Calculations on a (11-20)-oriented CsCdBiBr6 surface (No. 149) (10.9 Å thick film) with PBEsol yield a surface energy of 0.15 J/m². Calculations on CuAuSn (No. 139) with MACE-MPA-0 (machine-learned potential) yield a volume of 18.9 Å³ per atom. Calculations on a (100)-oriented KHSe3 surface (No. 2) (12.6 Å thick film) with PBEsol yield an electron affinity of 3.74 eV. Calculations on the (10-10) surface of Rb2LiTiCl6 (P-3m1) (18.1 Å film) with HSE06 yield a net moment of 0.10 μB per atom. With HSE06, we obtain for the (001) surface of Pt2Cu (Cmcm) (7.7 Å film) a density of states within about 0.2 eV of the Fermi level of 0.456 states/eV per atom. With GAM, we obtain for a (110)-oriented orthorhombic PtSi surface (6.1 Å thick film) a density of states within about 0.2 eV of the Fermi level of 0.397 states/eV per atom. With HSE06, we obtain for ordered In0.25Ga0.75As0.125P0.375Sb0.5 (No. 42) a mean distance from As to its 4 nearest neighbours of 2.573 Å. With PBEsol+DMFT, we obtain for CsCl-type FeSi a largest lasting moment of a d shell in the paramagnet of 0.128 μB and a largest instantaneous moment of a d shell of 1.553 μB.